{"formula": "(0001) surface of β-Si₃N₄ terminated by NH₂ (6.0 nm⁻²) and NH (6.0 nm⁻²)", "case": "etch step (*N)2(*NH)SiBr + H2O(g) → (*N)2(*NH)Si(OH) + HBr(g) (H2O replacing Br), 1.50 nm² surface cell", "xc": "HSE06-D3(BJ)//r²SCAN+rVV10 with a CCSD(T) cluster correction", "remark": "not checked against measurements; a better way to the gas may need less", "desorption energy of the gaseous product [eV]": 0.40}
{"formula": "Si(100)-2×1 slab with the dangling bond of every dimer atom saturated by one H", "case": "reaction Si-H* + AlH3(NMe3) → Si-AlH2(NMe3)* + H2 (ligand exchange on a hydrogen-ended surface), 1.18 nm² supercell", "xc": "HSE06-D3(BJ)//r²SCAN+rVV10 with a ωB97M-V cluster correction", "remark": "not checked against measurements; includes a rearrangement after desorption", "desorption energy of the gaseous product [eV]": -0.06}
{"formula": "bare α-quartz SiO2(0001), closed by siloxane bridges", "case": "etch step (*O)3SiF + HF(g) + H2O(g) → (*O)2SiF2 + *OH + H2O(g) (HF breaking the Si-O back bond, with H2O as the proton's relay; once the site has reacted with 1 HF), 1.44 nm² cell", "xc": "r²SCAN+rVV10", "remark": "not checked against measurements; a better way to the gas may need less", "desorption energy of the gaseous product [eV]": 0.54}